AlMe3 on H-terminated Ge(100)-(2×1) with one H per dimer atom, non-dissociative adsorption, θ = 0.78 nm⁻² by r2SCAN+rVV10 => shortest Al-H bond length between adsorbate and surface 1.98 Å, largest-magnitude change in Al-C bond length on adsorption (signed) 0.015 Å
AlMe2Cl adsorbed on Si(111), with one H on each top Si atom, coverage 0.87 per nm², intact by r2SCAN+rVV10 => shortest Al-H bond length between adsorbate and surface 2.01 Å, largest-magnitude change in Al-Cl bond length on adsorption (signed) 0.022 Å
AlCl₃ adsorbed on H-terminated 4H-SiC(0001̄), with one H on each top C atom, molecular adsorption, coverage 1.02 nm⁻² by r2SCAN+rVV10 => shortest Al-H bond length between adsorbate and surface 2.14 Å, largest-magnitude change in Al-Cl bond length on adsorption (signed) 0.013 Å